Calculated properties

We ran DFT (r2SCAN) on rhombohedral CuLi$_3$Cl$_4$(11$\bar{2}$0) surface (R3m, rhombohedral) (film 7.6 angstroms in thickness) and found that its ionization potential is 5.23 eV.
When a two-dimensional crystal of monoclinic TeSe$_2$ (C2, monoclinic) (1 monolayer) is calculated with HSE06+D3, the ionization potential is 5.99 eV.
We ran hybrid DFT (HSE06) on orthorhombic GaInNSb(100) surface (Pmn2$_1$, orthorhombic) (film 9.6 angstroms in thickness) and found that its ionization potential is 5.05 eV.
When a (001)-oriented surface of monoclinic aluminum niobate (AlNbO$_4$) (P2/c, monoclinic) (film 9.7 angstroms in thickness) is calculated with TASK, the ionization potential is 6.91 eV.
We ran DFT (r2SCAN) on the (100) surface of TeO2 (Fdd2) (9.7 Å film) and found that its ionization potential is 6.56 eV.
We ran DFT (r2SCAN) on tetragonal Pb$_2$CsF$_5$(100) surface (I4/mmm, tetragonal) (film 4.7 angstroms in thickness) (remark: doubtful: the cells may differ in a second way, such as a distortion that only some of them made, so their differences needn't come from the stated change) and found that its ionization potential is 6.19 eV.
We ran DFT (PBEsol) on the (100) surface of HgTlCl (P4/nmm) (6.5 Å film) and found that its ionization potential is 5.42 eV.
We ran rev-vdW-DF2 on rhombohedral B$_2$PSb(11$\bar{2}$0) surface (R3m, rhombohedral) (film 6.9 angstroms in thickness) and found that its ionization potential is 5.31 eV.
When monoclinic HgCd$_2$Se$_2$Te(010) surface (Cm, monoclinic) (film 4.4 angstroms in thickness) is calculated with SG4, the ionization potential is 5.38 eV.
We ran DFT (PBEsol) on a (001)-oriented surface of orthorhombic lutetium(III) telluride (Lu$_2$Te$_3$) (Fddd, orthorhombic) (film 12.6 angstroms in thickness) and found that its ionization potential is 4.93 eV.
We ran N12 on trirutile-type lithium hexafluorogermanate(100) surface (film 9.2 angstroms in thickness) and found that its ionization potential is 7.98 eV.
We ran r2SCAN+rVV10 on monoclinic Cr$_2$MnAg$_2$S$_6$(010) surface (C2/m, monoclinic) (film 10.2 angstroms in thickness) and found that its ionization potential is 5.45 eV.
When the (110) surface of Rb4HfTe4 (I-42m) (5.2 Å film) is calculated with hybrid DFT (HSE06), the ionization potential is 4.33 eV.
When the (100) surface of KLi2SbSe4 (I-42m) (10.5 Å film) is calculated with mBEEF, the ionization potential is 6.29 eV.
We ran DFT (r2SCAN) on monoclinic RuBa$_2$O$_2$Se$_2$(010) surface (C2/m, monoclinic) (film 10.0 angstroms in thickness) and found that its ionization potential is 2.85 eV.
When monoclinic SrTeF$_6$(010) surface (C2/m, monoclinic) (film 9.5 angstroms in thickness) is calculated with r2SCAN+D3(BJ)+SOC, the ionization potential is 6.51 eV.